| formula | case | method | remark | result |
|---|---|---|---|---|
| SnS-type monolayer of Si₂SSe (Si and S above, Si and Se below) | geometry optimization started from a polar phase | r2SCAN meta-GGA | not checked against measurements; another form is lower than the polar one | theoretical band gap 1.53 eV |
| polar orthorhombic (Pca21) Hf0.5Zr0.5O2 with Lu on 6.25% of the cation sites and compensating vacancies on 1.56% of the O sites | (001) film at -2% biaxial strain, one quasi-random Hf15Zr15Lu2O63 cell, uniform polarization reversal through the tetragonal structure | HSE06 on r²SCAN+rVV10 geometries | - | theoretical band gap (at the transition state) 5.36 eV |
| wurtzite GaN containing 4.17 at.% iron relative to total cations | relaxed lattice parameters and positions (zero stress), one Ga₄₆Fe₂N₄₈ SQS, no configurational averaging | r2SCAN meta-GGA | the same calculation in HSE06 missed its lab check | theoretical band gap (counting any defect levels) 1.87 eV |
| Sr-Ta co-doped m-HfO₂ (P21/c), 3.12 cat% Sr and 6.25 cat% Ta | relaxed lattice parameters and positions (zero stress), one Hf₂₉Ta₂SrO₆₄ SQS, no configurational averaging | HSE06 hybrid DFT | not checked against measurements | theoretical band gap (counting any defect levels) 5.26 eV |
| polar o-phase of Hf₀.₅Zr₀.₅O₂ (Pca2₁) | epitaxially strained to the (101) plane of the polar phase at -2% biaxial strain, in its own lowest-energy orientation, single Hf₁₆Zr₁₆O₆₄ SQS | HSE06 on r²SCAN+rVV10 geometries | not checked against measurements | theoretical band gap 5.76 eV |
| sphalerite-type GaN with Mg and W occupying 6.25% and 2.08% of the cation sublattice, respectively | relaxed lattice parameters and positions (zero stress), one Ga₄₄Mg₃WN₄₈ SQS, no configurational averaging | HSE06 on r²SCAN+rVV10 geometries | this method missed its lab check | theoretical band gap (counting any defect levels) 2.88 eV |
| zinc blende GaN with Li on 16.7% of the cation sites and Nb on 16.7% of the cation sites | stress-free, one quasi-random Ga32Li8Nb8N48 cell | DFT-LDA | the same calculation in HSE06 missed its lab check | theoretical band gap (counting any defect levels) 0.77 eV |
| HfO₂:Sc,H (P21/c monoclinic) with 6.25% cation-site Sc and 3.12% anion-site H | relaxed lattice parameters and positions (zero stress), one Hf₃₀Sc₂O₆₂H₂ SQS, no configurational averaging | r2SCAN meta-GGA | not checked against measurements | theoretical band gap (counting any defect levels) 4.66 eV |
| (Li, Ta) co-doped layered hexagonal AlN with 16.7% Li and 16.7% Ta on the cation sites, layers held flat | relaxed lattice parameters and positions (zero stress), one Al₃₂Li₈Ta₈N₄₈ SQS, no configurational averaging | r²SCAN+rVV10 | the same calculation in HSE06 missed its lab check | theoretical band gap (counting any defect levels) 1.23 eV |
| antipolar Pbca phase of Hf₀.₅Zr₀.₅O₂ with Sc and V substituted on 9.38% and 9.38% of the cation sites, respectively | relaxed lattice parameters and positions (zero stress), one Hf₁₃Zr₁₃Sc₃V₃O₆₄ SQS, no configurational averaging | HSE06 on r²SCAN+rVV10 geometries | not checked against measurements | theoretical band gap (counting any defect levels) 3.15 eV |
| perovskite BaTiO3 with 1 La for Ba and 1 Na for Ba in 8 formula units | lowest arrangement found, stress-free, space group Cm | HSE06 on r²SCAN+rVV10 geometries | not checked against measurements | theoretical band gap 3.72 eV |
| wz-Al₀.₇₅Sc₀.₂₅N with Zr and compensating vacancies on 6.25% and 2.08% of the cation lattice sites, respectively | uniform switching path through layered-hexagonal, (0001) film, ε_biax = +2%, one quasirandom Al₃₂Sc₁₂Zr₃N₄₈ cell | HSE06 on r²SCAN+rVV10 geometries | - | theoretical band gap (at the transition state) 2.71 eV |
| Mg and Sn co-doped wurtzite AlN (8.33% and 8.33% of cation sites, respectively) | cell relaxed to zero stress, single Al₄₀Mg₄Sn₄N₄₈ SQS, all units switched together via the layered hexagonal phase | HSE06 on r²SCAN+rVV10 geometries | - | theoretical band gap (at the transition state) 3.38 eV |
| layered hexagonal (held flat) AlN with Si on 6.25% of the cation sites and compensating vacancies on 2.08% of the cation sites | clamped to the wurtzite phase's (0001) plane at +3% biaxial strain, one quasi-random Al44Si3N48 cell | r2SCAN meta-GGA | the same calculation in HSE06 missed its lab check | theoretical band gap (counting any defect levels) 3.85 eV |
| zinc blende GaN with Be on 4.17% of the cation sites and Ge on 4.17% of the cation sites | stress-free, one quasi-random Ga44Be2Ge2N48 cell | HSE06 on r²SCAN+rVV10 geometries | this method missed its lab check | theoretical band gap (counting any defect levels) 3.00 eV |
| Zn and Sn co-doped wurtzite AlN (4.17% and 4.17% of cation sites, respectively) | σ = 0, Al₄₄Zn₂Sn₂N₄₈ SQS (one configuration), lowest path found for P reversal of 48 f.u., no constraint on the path | HSE06 on r²SCAN+rVV10 geometries | - | theoretical band gap (at the transition state) 4.38 eV |
| SrZrO₃ perovskite with 2 Ga on Zr sites and 1 oxygen vacancy per 8 f.u. | most stable configuration found, relaxed to zero stress, Amm2 symmetry | HSE06 on r²SCAN+rVV10 geometries | not checked against measurements | theoretical band gap 4.69 eV |
| polar orthorhombic (Pca21) ZrO2 with La on 12.5% of the cation sites and compensating vacancies on 3.12% of the O sites | clamped to the polar phase's (001) plane at -2% biaxial strain, in its own lowest orientation, one quasi-random Zr28La4O62 cell | HSE06 on r²SCAN+rVV10 geometries | not checked against measurements; the best-oriented polar phase is strongly distorted | theoretical band gap (counting any defect levels) 5.22 eV |
| oxygen-deficient ZrO₂ in the antipolar Pbca phase, with 3.12% of oxygen sites empty and no charge compensation | lattice-matched to the (001) plane of the polar phase at 0% biaxial strain, in its own lowest-energy orientation, Zr₃₂O₆₂ supercell | r2SCAN meta-GGA | not checked against measurements | theoretical band gap (counting any defect levels) 1.32 eV |
| (Ca, Ta)-codoped t-Hf₀.₅Zr₀.₅O₂ (P42/nmc) with dopants on 3.12% and 6.25% of cation sites, respectively | relaxed lattice parameters and positions (zero stress), one Zr₁₅Hf₁₄Ta₂CaO₆₄ SQS, no configurational averaging | DFT (PBEsol) | not checked against measurements; the tetragonal cell is distorted, and is tetragonal only on average | theoretical band gap (counting any defect levels) 3.66 eV |
| polar orthorhombic HfO₂ (space group Pca2_1) with 6.25% of the cations replaced by Mg and 6.25% by Mo | zero stress, single Hf₂₈Mg₂Mo₂O₆₄ SQS, homogeneous polarization switching via the tetragonal phase | HSE06 on r²SCAN+rVV10 geometries | the tetragonal structure is distorted | theoretical band gap (at the transition state) 3.47 eV |
| perovskite BaTiO₃/BaZrO₃ (001) superlattice | 3 and 1 cation planes in turn, stress-free, space group Pmc21 | HSE06 on r²SCAN+rVV10 geometries | not checked against measurements | theoretical band gap 4.05 eV |
| sphalerite-type AlN with Mg and V occupying 25% and 12.5% of the cation sublattice, respectively | relaxed lattice parameters and positions (zero stress), one Al₃₀Mg₁₂V₆N₄₈ SQS, no configurational averaging | r²SCAN+rVV10 | the same calculation in HSE06 missed its lab check | theoretical band gap (counting any defect levels) 0.70 eV |
| (Ca, Si) co-doped layered hexagonal GaN with 8.33% Ca and 8.33% Si on the cation sites, layers held flat | Ga₄₀Ca₄Si₄N₄₈ SQS supercell, one configuration, coherent with wurtzite (0001) at +2% biaxial strain | r²SCAN+rVV10 | the same calculation in HSE06 missed its lab check | theoretical band gap (counting any defect levels) 1.91 eV |
| CdI₂-type bilayer ZnBr₂, parallel layers, stacking AbC AbC | stacking written from the bottom layer up, anion sites capitalized | HSE06 on r²SCAN+rVV10 geometries | not checked against measurements | theoretical band gap 4.74 eV |
| polar orthorhombic ZrO₂ (space group Pca2_1) with 6.25% of the cations replaced by La and 6.25% by Nb | (001)-oriented film at 0% epitaxial strain, biaxial, one Zr₂₈La₂Nb₂O₆₄ special quasirandom structure, uniform switching through the Pbcm phase, oxygen ions passing through the cation planes | HSE06 on r²SCAN+rVV10 geometries | - | theoretical band gap (at the transition state) 4.68 eV |
| Hf₀.₂₅Zr₀.₇₅O₂ (polar orthorhombic Pca2₁) doped with Ba on 6.25% of the cation sublattice and charge-balanced by vacancies on 3.12% of O sites | relaxed lattice parameters and positions (zero stress), one Zr₂₃Hf₇Ba₂O₆₂ SQS, no configurational averaging | HSE06 on r²SCAN+rVV10 geometries | not checked against measurements | theoretical band gap (counting any defect levels) 5.24 eV |
| wz-Zn₀.₆₇Mg₀.₃₃O with In and compensating vacancies on 12.5% and 6.25% of the cation lattice sites, respectively | cell relaxed to zero stress, single Zn₂₃Mg₁₆In₆O₄₈ SQS, all units switched together via the layered hexagonal phase | HSE06 on r²SCAN+rVV10 geometries | - | theoretical band gap (at the transition state) 2.74 eV |
| Na and Y co-doped wurtzite ZnO (16.7% and 16.7% of cation sites, respectively) | σ = 0, Zn₃₂Na₈Y₈O₄₈ SQS (one configuration), lowest path found for P reversal of 48 f.u., no constraint on the path | HSE06 on r²SCAN+rVV10 geometries | - | theoretical band gap (at the transition state) 2.76 eV |
| sphalerite-type GaN with Li and P occupying 8.33% and 8.33% of the cation sublattice, respectively | relaxed lattice parameters and positions (zero stress), one Ga₄₀Li₄P₄N₄₈ SQS, no configurational averaging | HSE06 on r²SCAN+rVV10 geometries | this method missed its lab check | theoretical band gap (counting any defect levels) 2.02 eV |
| polar orthorhombic (Pca21) HfO2 with S on 1.56% of the anion sites | stress-free, Hf32O63S cell, uniform polarization reversal with oxygen crossing the cation planes, through Pbcm | HSE06 on r²SCAN+rVV10 geometries | - | theoretical band gap (at the transition state) 5.05 eV |
| ZrO₂ (polar orthorhombic Pca2₁) doped with Sr on 6.25% of the cation sublattice and charge-balanced by vacancies on 3.12% of O sites | (001) film, in-plane biaxial strain +2%, a single quasi-random Zr₃₀Sr₂O₆₂ configuration | r2SCAN meta-GGA | not checked against measurements | theoretical band gap (counting any defect levels) 3.90 eV |